First-principles data

With r²SCAN+rVV10, we obtain for a (331) slab of ordered Mg0.75Zn0.25S (space group P-43m) a surface energy per unit area of 0.9 J m-2.

With DFT-r2SCAN, we obtain for Sr2GaSi (space group Amm2) a volume of 29 A^3/atom.

Calculations on Pd3Se4 (space group R-3m) with r²SCAN+rVV10 yield a bulk modulus B of 67 GPa.

With HSE06 with spin-orbit coupling, we obtain for Rb3GaSb2 (space group Ibam) a minimum direct gap minus fundamental gap from HSE06 with spin-orbit coupling of 0.01 eV and a decrease in the HSE06 bandgap on including SOC of 0.11 eV.